Calculated properties

Calculations on a Ga atom (bonded to 5 O; to 4 O without the defect; 2.44 Å from the defect) at interstitial H (charge -1; as a hydroxyl; nearest metals Ga at 2.4 Å, Zn at 2.6 Å, In at 2.8 Å, Zn at 3.3 Å and Zn at 3.4 Å) in low-density amorphous structure of InGaZnO4 at 4.75 grams per cubic centimetre with LAK on r²SCAN geometries (remark: such values missed their lab check; a learned potential made the glass; metals trap two of the electrons, and in HSE06 such forms are almost never as stable as charge +1; includes a lasting rearrangement of the glass) yield a ⁷¹Ga quadrupole coupling constant (C_Q) of -31.2 MHz.